Hf4ReOs3 (Im-3m) was studied in r2SCAN meta-GGA, where its B$_0$ equals 233 GPa.
rhombohedral SmTlSe$_2$ (R$\bar{3}$m, no. 166) was studied in r2SCAN meta-GGA, where its B$_0$ equals 42 GPa.
Within r2SCAN+U, trigonal VBO$_4$ (P3$_1$21, no. 152) is found to have a B$_0$ of 37 GPa.
CuGeAsS (Pca21) was studied in r2SCAN meta-GGA, where its B$_0$ equals 75 GPa.
Within r2SCAN+rVV10, Sc4AsS4 (I4/m) is found to have a B$_0$ of 82 GPa.
Within r2SCAN meta-GGA, trigonal Hf$_6$Sc$_9$BaRb$_2$N$_{18}$ (P$\bar{3}$1m, no. 162) is found to have a B$_0$ of 183 GPa.
Within r2SCAN meta-GGA, orthorhombic CoCeC$_2$ (Amm2, no. 38) is found to have a B$_0$ of 153 GPa.
Within r2SCAN meta-GGA, BaSi2O5 (Cmce) is found to have a B$_0$ of 121 GPa.
Within r2SCAN meta-GGA, Gd2Cr3O12 (Fddd) is found to have a B$_0$ of 72 GPa.
Within r2SCAN meta-GGA, orthorhombic Fe$_4$Mn$_6$Ge$_5$Si (Amm2, no. 38) is found to have a B$_0$ of 117 GPa.
tetragonal Al$_6$Rh$_8$CsTe$_2$ (P4/mmm, no. 123) was studied in r2SCAN meta-GGA, where its B$_0$ equals 81 GPa.
Co2ScAl3O8 (P4332) was studied in r2SCAN+U, where its B$_0$ equals 196 GPa.